Relaxed structures from a DFT study of these cases:
- the reaction In(tfac)2* + F* + Htfac(g) → In(tfac)3* + HF(g) (tfac = trifluoroacetylacetonate) at a top In atom (originally bonded to 3 O and 3 F) on fluorinated bixbyite In2O3(111), with 3.4 F per nm²
- the reaction In(tfac)3* → In vacancy + In(tfac)3(g) (tfac = trifluoroacetylacetonate) at a top In atom (originally bonded to 3 O and 3 F) on fluorinated bixbyite In2O3(111), with 3.4 F per nm²
- the reaction In* + 3 F* → In vacancy + InF3(g) at a top In atom (originally bonded to 3 O and 3 F) on fluorinated bixbyite In2O3(111), with 3.4 F per nm²
- the reaction In* + 3 F* + 3 Htfac(g) → In vacancy + In(tfac)3(g) + 3 HF(g) (tfac = trifluoroacetylacetonate) at a top In atom (originally bonded to 3 O and 3 F) on fluorinated bixbyite In2O3(111), with 3.4 F per nm²
- a top In atom (originally bonded to 3 O and 3 F) carrying 2 tfac (the surface has 2 F fewer; tfac = trifluoroacetylacetonate) on fluorinated bixbyite In2O3(111), with 3.4 F per nm²
- a top In atom (originally bonded to 3 O and 3 F) carrying 3 tfac (the surface has 3 F fewer; tfac = trifluoroacetylacetonate) on fluorinated bixbyite In2O3(111), with 3.4 F per nm²

They can include metastable forms and reference structures, such as a clean host or a free molecule. Learned potentials proposed many of the starting structures, and made any amorphous part.

A slab (C15F18H12In48O72), relaxed in r2SCAN+rVV10 with the first 43 atoms held:
165
Lattice="14.3236 0 0 -7.1618 12.4046 0 0 0 27.5" pbc="T T F"
F 4.151 0.143 6.001
F 12.12 3.526 6
F 5.206 8.733 6
F -0.077 6.39 6.285
F 1.662 9.144 6.285
F -1.592 9.274 6.285
O 3.451 6.006 6.653
O -3.689 6.41 6.653
O 0.23 12.391 6.653
O 8.844 3.03 6.839
O 5.36 3.228 6.839
O 7.274 6.145 6.839
O 10.521 0.148 6.889
O 2.026 3.216 6.889
O 8.93 9.039 6.889
In -1.907 5.341 7.19
In 3.485 8.084 7.189
In -1.586 11.382 7.19
In 3.672 1.929 7.34
In 7.034 1.99 7.258
In 10.812 2.217 7.339
In 9.079 5.097 7.258
In 5.366 5.315 7.258
In 6.993 8.256 7.339
In -0.003 8.269 7.433
In 1.715 5.209 7.535
In -3.512 8.311 7.535
In 1.789 11.287 7.535
In 0.351 2.24 7.654
In -5.401 10.977 7.653
In 5.042 11.591 7.654
O 1.878 0.639 7.798
O 12.827 1.309 7.797
O 6.772 10.455 7.797
O -0.246 4.362 8.107
O 3.502 10.012 8.106
O -3.265 10.432 8.107
O 5.278 0.785 8.201
O 11.001 4.179 8.202
O 5.2 7.438 8.201
O -1.668 7.31 8.318
O 1.661 7.307 8.317
O -0.001 10.191 8.318
O 7.333 2.23 9.343
O 5.474 4.951 9.342
O 8.728 5.205 9.353
O 3.492 2.359 9.529
O 10.549 1.83 9.566
O 7.456 8.199 9.553
O 1.94 4.891 9.719
O -3.914 8.279 9.727
O 1.949 11.647 9.72
O 0.293 2.047 9.813
O -5.556 11.147 9.817
O 5.246 11.645 9.822
In 2.042 0.882 10.192
In 5.398 1.311 10.192
In 12.57 1.333 10.177
In 10.474 4.01 10.185
In 5.592 7.061 10.202
In 6.884 10.199 10.172
In 0.015 4.142 10.3
In -3.601 10.337 10.315
In 3.557 10.339 10.297
In 7.179 4.116 10.377
In 8.769 1.181 10.537
In 3.836 4.226 10.459
In 1.795 6.936 10.474
In 8.899 6.996 10.534
In -2.064 7.398 10.46
In 0.253 10.482 10.464
O -0.297 6.26 10.802
O 1.848 9.033 10.809
O -1.604 9.514 10.813
O -1.914 3.45 10.865
O 5.121 9.019 10.853
O -3.237 12.357 10.901
O 6.862 0.055 11.099
O 10.833 5.908 11.09
O 3.775 6.44 11.128
O 5.622 3.039 11.409
O 8.896 3.262 11.423
O 7.048 6.032 11.403
O 7.152 10.304 12.243
O 12.622 1.04 12.28
O 1.779 1.137 12.259
O 3.369 4.129 12.463
O -3.924 10.205 12.502
O 3.602 10.667 12.484
O 9.065 0.726 12.632
O 0.255 3.913 12.566
O 9.142 7.462 12.629
O 1.486 6.988 12.843
O -1.922 7.609 12.9
O 0.342 10.257 12.902
In -1.731 3.03 12.984
In -0.347 6.041 12.963
In 2.092 9.119 12.987
In 5.372 9.376 12.996
In -1.832 9.692 12.982
In 3.403 0.006 13.058
In 7.13 0.054 13.232
In 10.664 6.151 13.221
In 11.006 0.224 13.332
In 3.523 6.086 13.321
In 1.957 2.914 13.36
In 8.615 9.373 13.373
In 8.944 2.888 13.51
In 5.219 3.184 13.49
In 7.283 6.23 13.492
O -2.001 4.999 13.707
O -1.89 11.642 13.737
O 3.78 8.161 13.772
O 7.018 2.101 13.928
O 8.953 4.987 13.911
O 5.46 5.233 13.935
O 10.886 2.296 14.022
O 6.841 8.19 13.972
O 3.693 1.881 14.105
F 5.542 11.355 14.241
F -5.492 11.601 14.283
F 2.234 4.777 14.654
O 0.183 1.957 15.12
O -4.481 8.883 15.145
O 2.776 11.827 15.093
In 7.127 12.164 15.32
H 0.336 4.666 15.558
H -1.32 4.037 15.652
F -3.213 6.527 15.799
F 1.373 9.573 15.867
O 7.372 10.117 15.912
F 0.287 11.45 15.991
C -0.348 4.041 16.147
H 5.282 8.27 16.141
C 0.239 2.68 16.206
C 9.487 8.231 16.175
C 2.641 11.523 16.301
O 12.506 0.328 16.415
C 7.181 9.039 16.535
C 1.316 10.762 16.521
C -3.686 7.393 16.744
C 8.26 8.16 16.804
C 5.81 8.689 17.008
O -5.829 12.403 16.963
H -0.435 4.48 17.139
F -2.656 8.179 17.081
H 5.261 9.576 17.322
C 0.879 2.297 17.388
C 3.463 11.703 17.409
C 4.776 12.214 17.425
C 1.435 1.051 17.643
H 8.118 7.393 17.551
F 10.314 6.657 17.809
H 5.818 7.942 17.799
F 1.016 10.5 17.792
H 0.972 3.051 18.154
H 3.078 11.335 18.348
H 6.447 11.52 18.548
F 3.455 0.368 18.656
C 5.557 12.137 18.703
C 2.243 0.847 18.936
H 13.075 0.732 18.962
H 4.98 11.729 19.53
F 2.392 1.975 19.645
F -5.546 12.358 19.724

A slab (C15F18H12In48O72), relaxed in r2SCAN+rVV10 with the first 43 atoms held:
165
Lattice="14.3236 0 0 -7.1618 12.4046 0 0 0 27.5" pbc="T T F"
F 4.151 0.143 6.001
F 12.12 3.526 6
F 5.206 8.733 6
F -0.077 6.39 6.285
F 1.662 9.144 6.285
F -1.592 9.274 6.285
O 3.451 6.006 6.653
O -3.689 6.41 6.653
O 0.23 12.391 6.653
O 8.844 3.03 6.839
O 5.36 3.228 6.839
O 7.274 6.145 6.839
O 10.521 0.148 6.889
O 2.026 3.216 6.889
O 8.93 9.039 6.889
In -1.907 5.341 7.19
In 3.485 8.084 7.189
In -1.586 11.382 7.19
In 3.672 1.929 7.34
In 7.034 1.99 7.258
In 10.812 2.217 7.339
In 9.079 5.097 7.258
In 5.366 5.315 7.258
In 6.993 8.256 7.339
In -0.003 8.269 7.433
In 1.715 5.209 7.535
In -3.512 8.311 7.535
In 1.789 11.287 7.535
In 0.351 2.24 7.654
In -5.401 10.977 7.653
In 5.042 11.591 7.654
O 1.878 0.639 7.798
O 12.827 1.309 7.797
O 6.772 10.455 7.797
O -0.246 4.362 8.107
O 3.502 10.012 8.106
O -3.265 10.432 8.107
O 5.278 0.785 8.201
O 11.001 4.179 8.202
O 5.2 7.438 8.201
O -1.668 7.31 8.318
O 1.661 7.307 8.317
O -0.001 10.191 8.318
O 7.302 2.246 9.358
O 5.441 4.949 9.358
O 8.725 5.195 9.36
O 10.54 1.826 9.562
O 3.48 2.374 9.553
O 7.465 8.202 9.564
O 1.95 4.896 9.718
O -3.907 8.267 9.717
O 1.948 11.643 9.726
O 0.304 2.046 9.802
O -5.55 11.115 9.806
O 5.244 11.645 9.815
In 2.045 0.846 10.145
In 5.376 1.334 10.191
In 12.577 1.346 10.18
In 10.49 3.995 10.204
In 5.621 7.069 10.19
In 6.882 10.209 10.185
In -0.009 4.155 10.283
In -3.573 10.325 10.3
In 3.567 10.333 10.288
In 7.156 4.127 10.385
In 8.766 1.185 10.536
In 1.78 6.93 10.455
In 8.915 6.985 10.54
In -2.065 7.4 10.466
In 0.253 10.482 10.461
In 3.795 4.225 10.55
O -0.283 6.307 10.789
O 1.852 9.019 10.806
O -1.579 9.505 10.825
O -1.913 3.43 10.905
O 5.13 9.017 10.883
O -3.222 12.344 10.873
O 6.869 0.078 11.067
O 10.836 5.9 11.095
O 3.786 6.433 11.092
O 5.526 3.089 11.431
O 8.876 3.242 11.427
O 7.044 6.034 11.418
O 1.739 0.973 12.199
O 12.643 1.017 12.252
O 7.132 10.393 12.265
O 0.34 4.008 12.411
O -3.897 10.145 12.439
O 3.58 10.696 12.456
O 9.148 7.446 12.639
O 9.057 0.703 12.679
O 3.235 4.225 12.694
O 1.528 6.97 12.922
O -1.926 7.583 12.887
O 0.346 10.265 12.918
In -0.336 6.037 12.951
In 2.081 9.116 12.965
In 5.391 9.468 13.035
In -1.823 9.662 13.015
In -3.783 12.345 13.048
In -1.584 2.972 13.103
In 7.093 0.093 13.177
In 10.699 6.118 13.235
In 3.688 6.229 13.209
In 11.046 0.239 13.281
In 1.814 2.723 13.268
In 8.614 9.403 13.329
In 8.968 2.885 13.52
In 5.171 3.204 13.521
In 7.345 6.278 13.501
O -1.953 4.963 13.71
O 3.806 8.23 13.748
O -1.888 11.652 13.672
O 6.997 2.134 13.903
O 8.98 4.978 13.914
O 5.496 5.27 13.928
O 3.65 1.865 14.017
O 10.902 2.249 14.023
O 6.844 8.236 13.975
F 0.077 2.461 14.484
F -5.04 11.354 14.529
O 4.933 11.216 14.73
F -4.712 8.897 15.107
F 2.184 10.071 15.507
F 2.676 12.175 15.685
F -0.864 6.997 15.835
H -0.543 9.33 15.771
C 4.495 10.655 15.81
H 0.228 11.588 15.755
F -2.993 6.529 15.924
H 6.246 0.56 15.983
C -1.532 9.642 16.082
O 7.348 10.257 16.083
C 3.033 10.947 16.14
C -1.771 11.031 16.305
C -0.612 11.978 16.331
C -2 7.208 16.542
C 6.534 9.428 16.543
C -2.387 8.692 16.642
C 5.134 9.756 16.612
In -4.82 10.518 16.551
O -2.895 11.506 16.597
H -0.071 2.101 16.746
H 6.317 7.328 16.765
O 1.732 0.152 16.938
H 8.006 7.908 16.85
C 6.973 8.123 17.122
O -3.459 8.881 17.266
H 4.543 9.23 17.35
F 2.735 10.891 17.429
H -0.271 12.07 17.367
H 1.405 2.65 17.502
C 0.523 2.025 17.66
F -1.831 6.66 17.743
C 0.962 0.604 17.824
H 6.894 8.162 18.211
H -0.045 2.394 18.511
O -5.486 10.205 18.58
C -6.649 12.272 18.949
C -6.242 10.987 19.239
H -0.138 0.362 19.653
F 6.752 9.313 20.258
C 7.582 10.344 20.541
F 8.601 9.853 21.252
F 6.901 11.189 21.327

A slab (C15F18H12In48O72), relaxed in r2SCAN+rVV10 with the first 43 atoms held:
165
Lattice="14.3236 0 0 -7.1618 12.4046 0 0 0 27.5" pbc="T T F"
F 4.151 0.143 6.001
F 12.12 3.526 6
F 5.206 8.733 6
F -0.077 6.39 6.285
F 1.662 9.144 6.285
F -1.592 9.274 6.285
O 3.451 6.006 6.653
O -3.689 6.41 6.653
O 0.23 12.391 6.653
O 8.844 3.03 6.839
O 5.36 3.228 6.839
O 7.274 6.145 6.839
O 10.521 0.148 6.889
O 2.026 3.216 6.889
O 8.93 9.039 6.889
In -1.907 5.341 7.19
In 3.485 8.084 7.189
In -1.586 11.382 7.19
In 3.672 1.929 7.34
In 7.034 1.99 7.258
In 10.812 2.217 7.339
In 9.079 5.097 7.258
In 5.366 5.315 7.258
In 6.993 8.256 7.339
In -0.003 8.269 7.433
In 1.715 5.209 7.535
In -3.512 8.311 7.535
In 1.789 11.287 7.535
In 0.351 2.24 7.654
In -5.401 10.977 7.653
In 5.042 11.591 7.654
O 1.878 0.639 7.798
O 12.827 1.309 7.797
O 6.772 10.455 7.797
O -0.246 4.362 8.107
O 3.502 10.012 8.106
O -3.265 10.432 8.107
O 5.278 0.785 8.201
O 11.001 4.179 8.202
O 5.2 7.438 8.201
O -1.668 7.31 8.318
O 1.661 7.307 8.317
O -0.001 10.191 8.318
O 5.42 4.927 9.344
O 8.712 5.174 9.35
O 7.299 2.233 9.359
O 7.451 8.196 9.54
O 10.543 1.835 9.569
O 3.469 2.354 9.557
O 1.955 4.891 9.709
O -3.905 8.274 9.702
O 1.964 11.642 9.743
O 0.303 2.046 9.811
O -5.55 11.114 9.809
O 5.262 11.641 9.832
In 2.036 0.838 10.155
In 5.375 1.317 10.193
In 12.573 1.354 10.193
In 10.493 4.023 10.219
In 5.605 7.05 10.179
In 6.9 10.193 10.21
In -0.008 4.165 10.277
In -3.576 10.324 10.293
In 3.589 10.347 10.315
In 7.138 4.112 10.381
In 1.791 6.936 10.446
In 8.769 1.194 10.541
In 3.787 4.207 10.544
In 8.908 6.967 10.468
In -2.062 7.398 10.466
In 0.268 10.484 10.466
O -0.257 6.317 10.77
O 1.889 9.028 10.824
O -1.582 9.533 10.798
O -1.912 3.451 10.902
O 5.137 9.002 10.89
O -3.225 12.338 10.891
O 6.866 0.074 11.084
O 10.843 5.921 11.12
O 3.776 6.416 11.097
O 5.511 3.069 11.429
O 8.865 3.254 11.424
O 6.975 5.994 11.403
O 1.716 0.916 12.222
O 12.62 1.066 12.27
O 7.196 10.283 12.301
O 0.328 4.027 12.404
O 9.027 7.415 12.481
O -3.897 10.162 12.454
O 3.674 10.683 12.555
O 9.053 0.716 12.664
O 3.217 4.183 12.689
O -1.856 7.619 12.798
In -0.334 6.053 12.934
O 1.543 6.975 12.944
O 0.372 10.269 12.898
In 2.116 9.114 12.982
In 5.458 9.362 13.027
In -1.811 9.672 12.982
In -1.632 3.05 13.102
In -3.784 12.304 13.052
In 7.101 0.082 13.197
In 1.783 2.696 13.248
In 3.667 6.19 13.21
In 11.019 0.295 13.294
In 10.676 6.311 13.316
In 8.709 9.274 13.4
In 8.95 2.943 13.519
In 5.15 3.177 13.515
In 7.325 6.248 13.474
O -1.978 5.055 13.741
O 3.848 8.195 13.748
O -1.879 11.621 13.741
O 6.99 2.131 13.904
O 8.981 5.024 13.922
O 5.473 5.242 13.922
O 3.628 1.818 14.015
O 10.875 2.315 14.032
O 6.924 8.205 14.096
F 0.047 2.477 14.44
F -4.054 8.147 14.565
F -5.117 11.129 14.634
O 4.621 11.68 15.082
F 2.05 12.023 15.427
F 1.92 9.863 15.59
C 4.092 10.866 15.896
H 5.651 0.908 15.955
F -1.836 7.516 16.133
O 6.903 10.445 16.1
C 2.564 10.96 16.089
H 12.468 1.935 16.257
H -0.407 12.032 16.536
H 7.042 7.798 16.622
H -1.286 9.891 16.591
C 4.706 9.874 16.635
C 5.818 0.149 16.721
H -0.54 3.009 16.662
C 6.106 9.652 16.68
C -2.307 10.235 16.689
In -5.547 11.279 16.737
C -2.517 11.628 16.748
O 0.632 0.755 16.764
C -3.286 9.272 16.891
O -3.647 12.193 16.881
F -3.744 6.922 16.983
C -1.185 2.235 17.07
C -2.777 7.825 17.053
O -4.53 9.42 17.061
H 4.072 9.223 17.221
C 6.637 8.458 17.396
F 2.2 11.066 17.362
C -0.371 1.051 17.48
H 5.881 0.664 17.683
H 12.536 2.617 17.892
H 5.871 7.933 17.962
H 7.463 8.735 18.051
F -2.188 7.698 18.262
C 13.557 0.345 18.644
O -6.19 11.105 18.778
H 12.682 0.699 19.166
C 7.084 11.69 19.197
F 6.097 9.818 20.233
C 6.548 11.063 20.491
F 5.533 11.749 21.035
F 7.514 10.962 21.408

A slab (C15F18H12In48O72), relaxed in r2SCAN+rVV10 with the first 43 atoms held:
165
Lattice="14.3236 0 0 -7.1618 12.4046 0 0 0 27.5" pbc="T T F"
F 4.151 0.143 6.001
F 12.12 3.526 6
F 5.206 8.733 6
F -0.077 6.39 6.285
F 1.662 9.144 6.285
F -1.592 9.274 6.285
O 3.451 6.006 6.653
O -3.689 6.41 6.653
O 0.23 12.391 6.653
O 8.844 3.03 6.839
O 5.36 3.228 6.839
O 7.274 6.145 6.839
O 10.521 0.148 6.889
O 2.026 3.216 6.889
O 8.93 9.039 6.889
In -1.907 5.341 7.19
In 3.485 8.084 7.189
In -1.586 11.382 7.19
In 3.672 1.929 7.34
In 7.034 1.99 7.258
In 10.812 2.217 7.339
In 9.079 5.097 7.258
In 5.366 5.315 7.258
In 6.993 8.256 7.339
In -0.003 8.269 7.433
In 1.715 5.209 7.535
In -3.512 8.311 7.535
In 1.789 11.287 7.535
In 0.351 2.24 7.654
In -5.401 10.977 7.653
In 5.042 11.591 7.654
O 1.878 0.639 7.798
O 12.827 1.309 7.797
O 6.772 10.455 7.797
O -0.246 4.362 8.107
O 3.502 10.012 8.106
O -3.265 10.432 8.107
O 5.278 0.785 8.201
O 11.001 4.179 8.202
O 5.2 7.438 8.201
O -1.668 7.31 8.318
O 1.661 7.307 8.317
O -0.001 10.191 8.318
O 7.337 2.22 9.347
O 5.471 4.946 9.346
O 8.732 5.19 9.351
O 3.486 2.345 9.545
O 10.546 1.828 9.558
O 7.462 8.186 9.551
O 1.944 4.897 9.705
O -3.912 8.292 9.747
O 1.949 11.653 9.718
O 0.297 2.04 9.816
O -5.549 11.141 9.82
O 5.234 11.65 9.809
In 6.857 10.195 10.123
In 2.032 0.877 10.223
In 5.405 1.313 10.192
In 12.566 1.343 10.186
In 10.487 3.988 10.189
In 5.587 7.051 10.206
In 0.005 4.152 10.289
In 3.557 10.346 10.3
In -3.599 10.352 10.317
In 7.179 4.107 10.375
In 3.823 4.219 10.475
In 1.8 6.941 10.47
In 8.909 6.974 10.517
In -2.057 7.408 10.46
In 0.259 10.491 10.459
In 8.781 1.178 10.554
O -0.298 6.293 10.787
O 1.845 9.046 10.804
O 5.105 9.006 10.844
O -1.613 9.536 10.823
O -1.917 3.453 10.897
O -3.223 12.354 10.921
O 6.871 0.058 11.113
O 10.843 5.901 11.072
O 3.775 6.419 11.133
O 5.618 3.041 11.41
O 8.899 3.256 11.429
O 7.07 6.03 11.402
O 7.113 10.322 12.168
O 1.781 1.075 12.315
O 12.601 1.051 12.26
O 0.298 3.972 12.444
O 3.357 4.102 12.487
O 3.614 10.673 12.488
O 9.202 7.43 12.64
O -3.949 10.251 12.588
O 9.097 0.712 12.658
O 1.491 7.015 12.813
O -1.925 7.617 12.912
O 0.355 10.26 12.925
In -0.31 6.032 12.951
In 2.109 9.129 12.982
In 5.356 9.379 13.007
In -1.799 9.701 12.978
In 3.455 0.042 13.077
In -1.653 3.009 13.059
In 7.155 0.064 13.246
In 10.706 6.08 13.189
In 8.555 9.317 13.182
In 3.491 6.072 13.324
In 11.065 0.219 13.372
In 1.899 2.906 13.391
In 8.972 2.866 13.515
In 5.217 3.192 13.494
In 7.287 6.198 13.491
O -1.867 11.643 13.744
O -1.944 5.012 13.768
O 3.778 8.144 13.758
O 7.027 2.116 13.913
O 8.979 4.977 13.908
O 5.456 5.237 13.944
O 6.856 8.171 13.924
O 3.698 1.9 14.118
O 10.903 2.3 14.061
F 5.671 11.318 14.191
F 2.122 4.827 14.617
O -0.087 2.531 14.69
F -5.797 10.257 15.052
O 2.947 11.743 15.135
O 1.531 0.44 15.456
In 7.013 11.522 15.776
C 0.019 2.87 15.918
H -1.094 4.673 15.927
H 5.505 7.251 15.904
F 0.337 12.048 15.898
O 12.601 0.462 16.335
C 1.868 1.324 16.316
F 1.159 10.074 16.278
C 2.661 11.907 16.347
H 12.33 3.258 16.378
O 5.779 9.864 16.391
C -1.023 3.75 16.506
F 3.859 0.048 16.58
C 1.249 11.365 16.646
C 1.132 2.438 16.672
C 5.366 7.618 16.927
H 4.305 7.858 17.019
C 3.179 1.071 17.086
F 3.966 2.158 17.084
C 6.168 8.867 17.068
C 10.544 0.035 17.409
C 11.897 0.42 17.396
H 1.416 2.994 17.555
H -0.838 3.967 17.556
H 5.647 6.848 17.642
O -6.443 11.214 17.715
C 7.287 8.9 17.935
F 0.86 11.459 17.914
C 8.019 10.041 18.197
H 10.039 0.063 18.363
F 2.906 0.795 18.379
H 7.554 7.995 18.459
H 13.013 1.773 18.589
F -3.984 10.19 18.588
C 12.558 0.786 18.689
H 13.381 0.091 18.875
C -5.153 9.969 19.207
H 11.873 0.778 19.533
F -5.066 8.779 19.824
F -5.303 10.906 20.153

A slab (C15F18H12In48O72), relaxed in r2SCAN+rVV10 with the first 43 atoms held:
165
Lattice="14.3236 0 0 -7.1618 12.4046 0 0 0 27.5" pbc="T T F"
F 4.151 0.143 6.001
F 12.12 3.526 6
F 5.206 8.733 6
F -0.077 6.39 6.285
F 1.662 9.144 6.285
F -1.592 9.274 6.285
O 3.451 6.006 6.653
O -3.689 6.41 6.653
O 0.23 12.391 6.653
O 8.844 3.03 6.839
O 5.36 3.228 6.839
O 7.274 6.145 6.839
O 10.521 0.148 6.889
O 2.026 3.216 6.889
O 8.93 9.039 6.889
In -1.907 5.341 7.19
In 3.485 8.084 7.189
In -1.586 11.382 7.19
In 3.672 1.929 7.34
In 7.034 1.99 7.258
In 10.812 2.217 7.339
In 9.079 5.097 7.258
In 5.366 5.315 7.258
In 6.993 8.256 7.339
In -0.003 8.269 7.433
In 1.715 5.209 7.535
In -3.512 8.311 7.535
In 1.789 11.287 7.535
In 0.351 2.24 7.654
In -5.401 10.977 7.653
In 5.042 11.591 7.654
O 1.878 0.639 7.798
O 12.827 1.309 7.797
O 6.772 10.455 7.797
O -0.246 4.362 8.107
O 3.502 10.012 8.106
O -3.265 10.432 8.107
O 5.278 0.785 8.201
O 11.001 4.179 8.202
O 5.2 7.438 8.201
O -1.668 7.31 8.318
O 1.661 7.307 8.317
O -0.001 10.191 8.318
O 7.296 2.247 9.365
O 5.434 4.958 9.374
O 8.728 5.194 9.354
O 10.521 1.833 9.56
O 3.483 2.369 9.57
O 7.464 8.219 9.556
O 1.956 4.883 9.724
O -3.907 8.265 9.709
O 1.941 11.656 9.718
O 0.308 2.037 9.816
O -5.555 11.138 9.817
O 5.226 11.647 9.798
In 2.048 0.863 10.205
In 5.374 1.331 10.202
In 12.56 1.352 10.151
In 10.475 3.992 10.194
In 5.604 7.075 10.209
In 6.854 10.214 10.165
In 0.006 4.144 10.295
In -3.572 10.336 10.268
In 3.563 10.321 10.276
In 7.155 4.14 10.388
In -2.061 7.389 10.444
In 1.788 6.921 10.45
In 8.915 7 10.529
In 0.266 10.497 10.457
In 8.752 1.184 10.558
In 3.795 4.214 10.592
O -0.282 6.297 10.777
O 1.841 9.005 10.777
O -1.57 9.496 10.766
O -1.917 3.457 10.895
O 5.121 9.013 10.91
O -3.229 12.339 10.909
O 6.857 0.082 11.103
O 10.822 5.907 11.082
O 3.772 6.409 11.129
O 5.542 3.09 11.445
O 8.874 3.243 11.432
O 7.105 6.081 11.396
O 12.597 1.036 12.199
O 7.078 10.468 12.221
O 1.85 1.069 12.298
O 0.336 4.018 12.439
O -3.877 10.092 12.386
O 3.512 10.707 12.396
O 9.034 0.704 12.716
O 9.195 7.498 12.694
O 3.278 4.152 12.754
In -0.335 6.028 12.931
O 1.522 6.974 12.915
O -1.908 7.57 12.873
In 2.087 9.123 12.93
In -1.786 9.642 12.918
O 0.348 10.264 12.871
In -1.631 2.972 13.079
In 5.361 9.56 13.111
In -3.812 12.248 13.096
In 7.068 0.093 13.233
In 10.707 6.089 13.2
In 8.579 9.483 13.236
In 11.045 0.221 13.258
In 3.641 6.237 13.265
In 1.775 2.775 13.441
In 8.962 2.887 13.524
In 5.229 3.295 13.537
In 7.387 6.372 13.492
O 5.551 5.399 13.745
O -1.899 11.575 13.689
O -1.955 4.974 13.757
O 3.793 8.27 13.765
O 6.995 2.155 13.91
O 8.989 4.996 13.892
O 10.885 2.236 14.04
O 6.928 8.357 14.001
O 3.83 1.748 14.165
F -0.1 2.323 14.417
F -5.112 11.098 14.436
F 4.943 11.259 14.496
O 2.092 3.678 15.445
H -0.071 4.987 15.511
F -2.734 9.502 15.548
H 6.944 12.279 15.62
F -0.577 9.418 15.682
O 4.787 3.829 15.85
C 2.055 4.89 15.792
H 0.73 6.596 15.764
C 0.723 5.535 16.025
C 3.235 5.639 16.024
C 4.493 5.025 16.108
O 1.934 0.927 16.16
In 3.916 1.737 16.257
F 6.843 5.482 16.272
C -1.682 9.946 16.27
H 0.496 11.478 16.259
H 9.07 1.056 16.396
H 3.148 6.665 16.357
C -1.641 11.484 16.358
C -0.387 12.095 16.362
H 13.161 1.069 16.54
F 5.497 7.17 16.471
O -2.773 11.999 16.528
C 14.006 0.38 16.576
C 6.929 1.047 16.738
H 8.312 2.659 16.669
C 5.634 5.866 16.716
C 0.938 1.113 16.908
C 8.305 1.605 16.947
O 5.966 1.821 16.978
H 0.504 5.474 17.097
H 6.639 12.051 17.362
F -1.781 9.408 17.486
H 8.551 1.547 18.011
C 0.961 1.965 18.047
F 5.624 5.685 18.047
O 3.281 2.612 18.069
C 2.076 2.631 18.499
H 0.039 2.098 18.592
F 2.105 4.867 19.228
C 1.926 3.602 19.675
F 0.718 3.556 20.255
F 2.843 3.375 20.617
